Computed values

ordered Mg$_{0.125}$Zn$_{0.875}$O (P3m1), (0001) in-plane biaxial strain of -3% by DFT (r2SCAN) → elastic strain energy 15.19 meV/atom, half-trace of the in-plane stress tensor (compression negative) -7.003 GPa
Al3AsSb2 (I-4m2), +1.5% uniaxial strain along [001] by r2SCAN+rVV10 → volume 27.2 A^3/atom
CsLiOsO4 (I-4) by MACE-MPA-0 (machine-learned potential) → compression modulus 24 GPa
PdNi$_{3}$Ge$_{2}$ (P4mm) by DFT (r2SCAN) → DOS near E$_{F}$ (about ±0.2 eV) 0.192 states/eV per atom, direction-averaged Drude plasma frequency 3.213 eV, free-carrier plasma energy in the ab plane 3.309 eV, Drude plasma frequency for light polarized along c 3.010 eV, bulk resistivity × MFP, directional mean 26.97 10⁻¹⁶ Ω m², ρ$_{0λ}$ within the basal plane 24.60 10⁻¹⁶ Ω m²
ordered SrAuGe$_{0.5}$Si$_{0.5}$ (P4mm), at the lattice parameters of Sr$_{2}$Rh$_{2}$GeSi by DFT (r2SCAN) → mean nearest-neighbour distance 2.754 Å, average nearest-neighbor distance at the 4-coordinate Au site 2.600 Å
Pt$_{2}$CoAl$_{3}$ (P4/mmm), +1.5% [110] uniaxial strain by HISS → wavenumber of the lowest-lying optical phonon at the Brillouin zone centre (negative if imaginary) 50.74 cm^-1
MgCdO2 (I-42d) by MACE-MPA-0 (machine-learned potential) → ΔH$_{f}$ -1.95 eV atom⁻¹
TiSi$_{2}$C$_{3}$ (P6$_{3}$mc) by PET-MAD-S 1.6+D3(BJ) (machine-learned potential) → Voigt–Reuss–Hill shear modulus 121.3 GPa, polycrystalline Young's modulus (Hill) 302.5 GPa, C$_{11}$ 419.7 GPa, C$_{12}$ 110.2 GPa, C$_{13}$ 73.58 GPa, C$_{33}$ 435.0 GPa
ordered Al$_{0.5}$Ga$_{1.5}$Te$_{3}$ (P1) by DFT (PBEsol) → volume 30.8 A^3/atom
LaCo$_{2}$SbAs (Fmm2) by WC → DOS near E$_{F}$ (about ±0.4 eV) 0.708 states/eV per atom, electron spin polarization in an energy window around E$_{F}$ -23.09 %, maximum spin magnetic moment on a single atom 0.847 μ_B
WRu$_{2}$Ni (P4/mmm) by r2SCAN-L → volume 13.5 A^3/atom
InGa$_{5}$PSb$_{5}$ (P3m1) by r2SCANh+SOC (remark: doubtful: the k-points may have missed a band edge, or a crossing of bands) → computed smallest valence-to-conduction band gap at the same k-point 0.493 eV
MgBeZn$_{2}$Te$_{4}$ (R3m) by DFT (r2SCAN) (remark: without LO-TO splitting) → highest Γ-point phonon frequency 466 cm^-1
Zn$_{2}$HfO$_{4}$ (Fd$\bar{3}$m) by DFT (r2SCAN) → electron effective mass 0.35 m0
Cs$_{2}$PbBrI$_{3}$ (Immm), (001) in-plane biaxial strain of +0.8% by DFT (PBEsol) → volume 49.9 A^3/atom
Ba2CaF6 (Immm) by SevenNet-0 (machine-learned potential) → volume 18.4 A^3/atom
CaPb$_{3}$F$_{8}$ (Pm$\bar{3}$m) by DFT (PBEsol) → volume 16.1 A^3/atom
Rb$_{2}$ZrClBr$_{5}$ (I4mm) by hybrid DFT (HSE06) → computed E$_{g}$ 3.92 eV
B2PAs (P-4m2), +0.75% biaxial strain in the (100) plane by DFT (r2SCAN) → computed E$_{g}$ 1.24 eV
In$_{2}$Ga$_{3}$AlSb$_{6}$ (Pmm2) by PET-MAD-S 1.6 (machine-learned potential) → wavenumber of the lowest-lying optical phonon at the Brillouin zone centre (negative if imaginary) 37.47 cm^-1, average κ$_{L}$ at 300 K 13.32 W/m·K, orientation-averaged phonon thermal conductivity at 300 K for isotopically pure material 13.43 W/m·K
GaNbO4 (F-43m), on the lattice of AlNbO4 by optB88-vdW → computed E$_{g}$ 5.14 eV
Sr$_{2}$TlInBr$_{6}$ (R3) by MACE-MPA-0 (machine-learned potential) → volume 40.5 A^3/atom
Zr$_{3}$S$_{5}$Te (P3m1), pressurized to 6 GPa by r2SCAN+D3(BJ) → volumetric change -11.49 %
HfSnS$_{2}$Se$_{2}$ (Cm), -3% [001] uniaxial strain by rVV10 → DOS near E$_{F}$ (about ±0.2 eV) 0.234 states/eV per atom, elastic strain energy 4.845 meV/atom, axial stress under uniaxial loading (tensile positive) -2.082 GPa
Hf6ZrTiRh4 (I4mm) by PET-MAD-S 1.6 (machine-learned potential) → volume 18.4 A^3/atom
CaMgS2 (Cmcm) by DFT (r2SCAN) → ΔH$_{f}$ -1.97 eV atom⁻¹
LiAlTe$_{2}$ (lithium aluminum ditelluride) (I4/mcm) by DFT (PBEsol) → electron effective mass 0.28 m0
TaCu2In (Fm-3m) by hybrid DFT (HSE06) → C$_{44}$ 77.18 GPa, Poisson's ratio (Hill) 0.344, longitudinal sound speed in the polycrystalline material 4.411 km/s, S-wave velocity of the polycrystalline material 2.151 km/s, θ$_{D}$ from elastic constants 289.1 K
PbCd5Te5S (R3) by DFT (PBEsol) → compression modulus 37 GPa
MoCu$_{6}$Zn (P4/mmm) by DFT (PBEsol) → ΔH$_{f}$ 0.18 eV atom⁻¹
Y3Mg2Al (P4/mmm), on the lattice of Y3Ag2Al by DFT (PBEsol) → DOS near E$_{F}$ (about ±0.2 eV) 0.937 states/eV per atom, direction-averaged Drude plasma frequency 2.667 eV, free-carrier plasma energy in the ab plane 2.567 eV, Drude plasma frequency for light polarized along c 2.856 eV, bulk resistivity × MFP, directional mean 17.59 10⁻¹⁶ Ω m², ρ$_{0λ}$ within the basal plane 19.11 10⁻¹⁶ Ω m²
FeCoNi$_{4}$ (Pmm2) by DFT (PBEsol) → volume 10.5 A^3/atom